Experimentally, SnMg2 (Fm-3m) at ambient pressure has a smallest direct gap of 1.2 eV. PBE0 gives cubic SnMg2 (1.5 GPa) a calculated Eg^dir of 2.868 eV.

PW91 gives Pb2HfZrO6 [I4mm] (+2% biaxial strain in the (110) plane) a calculated Eg^dir of 2.708 eV.